Task: estimate the HSE06 result for a P interstitial defect (P<sub>i</sub>) in wurtzite gallium nitride [P6<sub>3</sub>mc, hexagonal] (charge state q = 0, spin S = 1/2) (remark: from a small supercell, whose images affect the defect strongly).
Answer: on-site force constant of P along the softest direction 3.5 eV/Å², on-site force constant of P along the intermediate principal axis 30.5 eV/Å² and on-site force constant of P along the stiffest direction 46.4 eV/Å²

Task: estimate the r²SCAN result for a P substitutional on O (PO) in monoclinic hafnium oxide (net defect charge +1, phosphorus displaced on relaxation to a quasi-interstitial position by the empty threefold oxygen site).
Answer: on-site force constant of P along the softest direction 10.6 eV/Å², on-site force constant of P along the intermediate principal axis 14.5 eV/Å² and on-site force constant of P along the stiffest direction 27.2 eV/Å²